Calculated properties

## Sn₃SiGe₂O₁₂ (P2, No. 3)
r2SCAN+D3(BJ) results
remark: doubtful: it includes the strain energy of another functional's geometry
SnSiO₄–SnGeO₄ mixing energy (P2 endmembers as reference): 6.963 meV/atom